Calculated properties

According to r2SCAN+rVV10, the band of the symmetric N-H stretch of NH2 bonded to Mo (one mode per cell) at the reacting site after the step O-MoCl4* + NH3 → O-MoCl3(NH2)* + HCl (earlier: MoCl5 binds at O-H and loses Cl as HCl) on α-cristobalite SiO<sub>2</sub>(101) with a single-silanol density of 4.9 nm⁻² (1.6 nm² cell) (remark: not checked against measurements; the product may have lower forms) has an absolute IR intensity A per cell (E-field perpendicular to the surface) of 0.0 km/mol.

According to rev-vdW-DF2, the band of the rock of CH3 bonded to Si (mixed with the wag of SiH2 bonded to C and Ge; 2 modes per cell) at the reacting site after the step SiH3CH3(g) → SiH2CH3* + H* (at neighbouring atoms of two dimers in one row (bare Ge and bare Ge)) on clean Si(001)-2×1 (2.4 nm² cell) (remark: not checked against measurements; the product may have lower forms) has an absolute IR intensity A per cell (E-field perpendicular to the surface) of 87 km/mol.

According to PBEsol, the band of the Si-H stretch of SiH3 bonded to N (2 modes per cell) at the reacting site after the step N-H* + SiH3(NiPr2) → N-SiH3* + HNiPr2 on β-Si<sub>3</sub>N<sub>4</sub>(0001) (NH<sub>2</sub>: 6.0 nm⁻², NH: 6.0 nm⁻²) (1.5 nm² cell) (remark: not checked against measurements; the product may have lower forms) has an absolute IR intensity A per cell (E-field perpendicular to the surface) of 55 km/mol.